rev-vdW-DF2//r²SCAN+rVV10 gives a neutral O atom on As's site in (111)B-oriented GaAs with a clean 2×2 surface (surface supercell of 1.66 nm²) (remark: r2SCAN+rVV10 missed its lab check; includes a rearrangement of the surface) a threefold-site surface segregation energy relative to the fifth atomic layer (negative if favorable) of -0.71 eV and an E_seg (atomic layer 5 → 3, negative if favorable) of -0.41 eV.